Simulation summary

[r²SCAN] Cu3SrGe (P4/nmm): dNN(Cu–Ge) = 2.44 angstrom, dNN(Sr–Cu) = 3.20 angstrom
[r²SCAN] Au6RhTi2 (C2/m): dNN(Ti–Rh) = 2.67 angstrom, dNN(Au–Au) = 2.71 angstrom, dNN(Ti–Au) = 2.76 angstrom
[r²SCAN+U] CrNa2KO4 (I222): dNN(Cr–O) = 1.71 angstrom, dNN(Na–O) = 2.28 angstrom, dNN(K–O) = 2.80 angstrom
[r²SCAN+rVV10] H2SeO4 (P212121): dNN(H–O) = 1.01 angstrom, dNN(Se–O) = 1.61 angstrom